Calculated properties

| Formula | Space group | System | Functional | Remark | Result |
|---|---|---|---|---|---|
| Al2Rh2Ca | P4/nmm | - | SCAN | - | average DOS within approximately ±0.4 eV of the Fermi level 0.358 states/eV per atom |
| SnNiPtSc | F-43m | V_Sn^×, cell size N_atoms = 32 | r2SCAN meta-GGA | - | average DOS within approximately ±0.4 eV of the Fermi level 0.558 states/eV per atom |
| Sc5CSe4 | I4/m | Br substituting for Se, 1 in 12 | GGA-PBEsol | - | average DOS within approximately ±0.4 eV of the Fermi level 0.482 states/eV per atom |
| Ga2AuCuTa8 | P422 | - | vdW-DF2 | - | average DOS within approximately ±0.4 eV of the Fermi level 0.704 states/eV per atom |
| rock-salt TiC | Fm-3m | - | MS0 | - | average DOS within approximately ±0.4 eV of the Fermi level 0.119 states/eV per atom |
| NiAs-type PtSn | P63/mmc | - | vdW-DF2 | - | average DOS within approximately ±0.4 eV of the Fermi level 0.379 states/eV per atom |
| NiPd2Te6 | P-31m | - | LAK | - | average DOS within approximately ±0.4 eV of the Fermi level 0.457 states/eV per atom |
| Sn3CuAg11Sb | Pmm2 | Ag_i^×, cell size N_atoms = 32 | DFT-LDA | - | average DOS within approximately ±0.4 eV of the Fermi level 0.254 states/eV per atom |
| Zr2Si2TeSe | P4mm | - | r2SCAN meta-GGA | - | average DOS within approximately ±0.4 eV of the Fermi level 0.173 states/eV per atom |
| Cr4Al3 | I4/mmm | - | r2SCAN meta-GGA | doubtful | average DOS within approximately ±0.4 eV of the Fermi level 0.344 states/eV per atom; spin polarisation near the Fermi level 35.89 %; max. atomic spin moment ms 1.974 μ_B |
| Al2InTi9 | P4/mmm | - | MS-B86bl | - | average DOS within approximately ±0.4 eV of the Fermi level 1.167 states/eV per atom |
| TaSnTiS6 | Cm | Sn_i^×, cell size N_atoms = 27 | optB88-vdW | - | average DOS within approximately ±0.4 eV of the Fermi level 0.418 states/eV per atom |
| Sc8FeCu2 | C2/m | - | r2SCAN meta-GGA | - | average DOS within approximately ±0.4 eV of the Fermi level 0.701 states/eV per atom |
| Hf6PtSn | Pm-3 | Fe substituting for Pt, 1 in 4 | r2SCAN meta-GGA | doubtful | average DOS within approximately ±0.4 eV of the Fermi level 0.955 states/eV per atom; M_tot per cell 0.618 μ_B; max. atomic spin moment ms 2.872 μ_B |
| CoMn2Ba3O9 | R3m | Co_Mn^× (site 2 of 2), cell size N_atoms = 30 | r2SCAN meta-GGA | doubtful: the run may have ended in a false, metastable or unconverged electronic or spin state | average DOS within approximately ±0.4 eV of the Fermi level 0.279 states/eV per atom; spin polarisation near the Fermi level -49.80 % |
| SnAgNb4C2 | P-6m2 | V_Ag^×, cell size N_atoms = 32 | r2SCAN+D3(BJ) | - | average DOS within approximately ±0.4 eV of the Fermi level 0.532 states/eV per atom |
| Ti3GeN | Cmcm | N_i^×, cell size N_atoms = 30 | HISS | - | average DOS within approximately ±0.4 eV of the Fermi level 0.356 states/eV per atom |
| Zr5TaGe4 | P4/m | - | MS-PBEl | - | average DOS within approximately ±0.4 eV of the Fermi level 0.630 states/eV per atom |
| MoCa6O8 | I4/mmm | Cu_Ca, substitution level 1/12 | WC | - | average DOS within approximately ±0.4 eV of the Fermi level 0.268 states/eV per atom; spin polarisation near the Fermi level 88.18 %; M_tot per cell 3 μ_B; max. atomic spin moment ms 1.325 μ_B |
| Al3Cu2 | P-3m1 | - | WC | - | average DOS within approximately ±0.4 eV of the Fermi level 0.267 states/eV per atom |
| Ru5CuAl6 | C2/m | Si substituting for Al (next to 6 Al, 2 Cu and 6 Ru), 1 in 12 | GGA-PBEsol | - | average DOS within approximately ±0.4 eV of the Fermi level 0.449 states/eV per atom |
| Au11PtSr | P-1 | H_i^×, cell size N_atoms = 26 | HSE06 hybrid DFT | - | average DOS within approximately ±0.4 eV of the Fermi level 0.212 states/eV per atom |
| Sn2GeSi | Cm | Ge_Si^× (site 1 of 3), cell size N_atoms = 24 | DFT-LDA | doubtful: the average over energy may be far from the value at the Fermi level itself, and can even change the other way | average DOS within approximately ±0.4 eV of the Fermi level 0.067 states/eV per atom |
| AlGa3Ir4 | P4/mmm | - | MS-PBEl | - | average DOS within approximately ±0.4 eV of the Fermi level 0.304 states/eV per atom |
| WTaSe4 | P-6m2 | Mo_W, substitution level 1/4 | r2SCAN+rVV10 | - | average DOS within approximately ±0.4 eV of the Fermi level 0.360 states/eV per atom |
| ZrHf3CN2 | R3m | Cl_N (next to 6 Hf), substitution level 1/8 | MS-PBEl | - | average DOS within approximately ±0.4 eV of the Fermi level 0.410 states/eV per atom |
| Ti2CF2 MXene | - | V_C^×, cell size N_atoms = 35 | HSE03 | - | average DOS within approximately ±0.4 eV of the Fermi level 0.372 states/eV per atom |
| Nb4W3 | R-3m | Mo substituting for Nb (next to 5 Nb and 3 W), 1 in 16 | HSE12s | - | average DOS within approximately ±0.4 eV of the Fermi level 0.686 states/eV per atom |
| YSi3 | I4/mmm | Ni substituting for Si (site 2 of 2), 1 in 24 | HSE06 hybrid DFT | - | average DOS within approximately ±0.4 eV of the Fermi level 0.294 states/eV per atom |
| Cu2AgSrSb2 | P-3m1 | Ga_Sb, substitution level 1/8 | GGA-PBEsol | - | average DOS within approximately ±0.4 eV of the Fermi level 0.374 states/eV per atom |
| BiSnAu3In4 | P3m1 | Zn_In (site 4 of 4), substitution level 1/16 | r2SCAN+SOC | - | average DOS within approximately ±0.4 eV of the Fermi level 0.340 states/eV per atom |
| Ag2NiCo5 | Cm | - | AM05 | - | average DOS within approximately ±0.4 eV of the Fermi level 1.071 states/eV per atom; spin polarisation near the Fermi level -66.02 %; max. atomic spin moment ms 1.620 μ_B |